PBEsol on HSE06 geometries predicts that the Li–Mn complex (Li_Ga–Mn_Ga) in GaN (net charge -2, S = 2 spin state, roughly Cs-symmetric) has a total spin-up minus spin-down population of the Ga atoms of 0.16 electrons, a total spin-up minus spin-down population of the Li atoms of 0.00 electrons, a total spin-up minus spin-down population of the Mn atoms of 3.57 electrons and a total spin-up minus spin-down population of the N atoms of 0.27 electrons.